Calculated properties

We ran r2SCAN+rVV10 on La8As4Se3S [R-3m] and found that its band centre from the Fermi level (filled shells, As 4p) is -2.58 eV, its electrons per atom (filled shells, Se 4p) is 4.5, its band centre from the Fermi level (filled shells, Se 4p) is -4.26 eV, its electrons per atom (filled shells, S 3p) is 4.6 and its band centre from the Fermi level (filled shells, S 3p) is -4.38 eV.